Computed values

## amorphous InGaZnO4 quenched at 3 K/ps, O atom (bonded to 2 Ga and 1 Zn; 3.20 Å from the defect) at an O vacancy (charge 0; the missing O was bonded to 1 Ga and 2 Zn; nearest metals Ga at 1.4 Å, Zn at 1.8 Å, Zn at 1.9 Å, Ga at 2.9 Å and Ga at 3.0 Å)
LAK on r2SCAN geometries results
remark: such values missed their lab check; a learned potential made the glass; the sign means little, as η is near 1
¹⁷O quadrupole coupling C_Q (eQV_zz/h): 4.77 MHz

## amorphous 1:3:6 indium-gallium-zinc oxide, O atom (bonded to 3 Zn at 1.85 to 1.94 Å), melt-quench model no. 3, without defects
r2SCAN with semicore states results
remark: such values missed their lab check; a learned potential made the glass
¹⁷O quadrupole coupling C_Q (eQV_zz/h): 4.73 MHz

## amorphous 2:1:1 indium-gallium-zinc oxide, O atom (bonded to 2 In, 1 Ga and 1 Zn at 1.94 to 2.23 Å), melt-quench model no. 4, without defects
HSE06 on r2SCAN geometries results
remark: such values missed their lab check; a learned potential made the glass
¹⁷O quadrupole coupling C_Q (eQV_zz/h): 2.00 MHz

## amorphous 5:1:6 indium-gallium-zinc oxide, O atom (bonded to 3 In; to 4 In without the defect; 2.70 Å from the defect) at an O vacancy (charge +2; the missing O was bonded to 4 In; nearest metals In at 1.8 Å, In at 2.2 Å, In at 2.2 Å, In at 2.8 Å and In at 3.6 Å)
HSE06 on r2SCAN geometries results
remark: such values missed their lab check; a learned potential made the glass; includes a lasting rearrangement of the glass
¹⁷O quadrupole coupling C_Q (eQV_zz/h): 4.96 MHz

## amorphous 5:1:3 indium-gallium-zinc oxide, O atom (bonded to 4 In at 2.10 to 2.23 Å), melt-quench model no. 1, without defects
LAK on r2SCAN geometries results
remark: such values missed their lab check; a learned potential made the glass
¹⁷O quadrupole coupling C_Q (eQV_zz/h): 2.38 MHz

## glassy In2O3, O atom (bonded to 4 In at 2.16 to 2.44 Å), melt-quench model no. 3, without defects
r2SCAN meta-GGA results
remark: such values missed their lab check; a learned potential made the glass
¹⁷O quadrupole coupling C_Q (eQV_zz/h): 2.87 MHz
EFG tensor asymmetry: 0.65

## amorphous indium-zinc oxide (1:1 In:Zn), O atom (bonded to 1 In and 3 Zn; 3.36 Å from the defect) at an O vacancy (charge +2; the missing O was bonded to 3 In and 1 Zn; nearest metals Zn at 2.1 Å, In at 2.2 Å, In at 2.5 Å, In at 2.7 Å and Zn at 3.4 Å)
LAK on r2SCAN geometries results
remark: such values missed their lab check; a learned potential made the glass
¹⁷O quadrupole coupling C_Q (eQV_zz/h): 2.63 MHz

## amorphous 2:2:1 indium-gallium-zinc oxide, O atom (bonded to 1 In and 3 Ga; to 1 In and 2 Ga without the defect; 3.47 Å from the defect) at interstitial H (charge -1; as a hydroxyl; nearest metals Zn at 2.5 Å, Ga at 2.5 Å, In at 2.7 Å, Ga at 2.8 Å and Ga at 2.8 Å)
HSE06 on r2SCAN geometries results
remark: such values missed their lab check; a learned potential made the glass; metals trap two of the electrons, and in HSE06 such forms are almost never as stable as charge +1
¹⁷O quadrupole coupling C_Q (eQV_zz/h): -2.24 MHz

## amorphous 3:1:2 indium-gallium-zinc oxide, O atom (neighbours Zn at 1.89 Å (which has 4 O), Zn at 1.99 Å (5 O), In at 2.15 Å (5 O), In at 2.39 Å (4 O); 3.57 Å from the defect) at an O vacancy (charge 0; the missing O was bonded to 2 In and 1 Ga; nearest metals In at 1.7 Å, In at 1.9 Å, Ga at 2.3 Å, In at 3.3 Å and In at 3.7 Å)
r2SCAN meta-GGA results
remark: such values missed their lab check; a learned potential made the glass; it may ionize in a larger cell
¹⁷O quadrupole coupling C_Q (eQV_zz/h): 1.83 MHz
EFG tensor asymmetry: 0.84

## amorphous 4:1:1 indium-gallium-zinc oxide, O atom (bonded to 2 In and 2 Ga at 1.90 to 2.27 Å), melt-quench model no. 4, without defects
LAK on r2SCAN geometries results
remark: such values missed their lab check; a learned potential made the glass
¹⁷O quadrupole coupling C_Q (eQV_zz/h): 4.03 MHz

## amorphous indium-zinc oxide (1:2 In:Zn), O atom (bonded to 1 In and 3 Zn at 1.94 to 2.26 Å), melt-quench model no. 1, without defects
HSE06 on r2SCAN geometries results
remark: such values missed their lab check; a learned potential made the glass
¹⁷O quadrupole coupling C_Q (eQV_zz/h): 3.26 MHz

## amorphous 1:1:4 indium-gallium-zinc oxide, O atom (bonded to 4 Zn; 3.28 Å from the defect) at an O vacancy holding two H (charge +2; as one H on metal and a hydroxyl; the missing O was bonded to 1 Ga and 2 Zn; nearest metals Ga at 1.8 Å, Zn at 1.9 Å, Zn at 2.9 Å, Ga at 3.3 Å and Zn at 3.4 Å)
LAK on r2SCAN geometries results
remark: such values missed their lab check; a learned potential made the glass
¹⁷O quadrupole coupling C_Q (eQV_zz/h): 1.31 MHz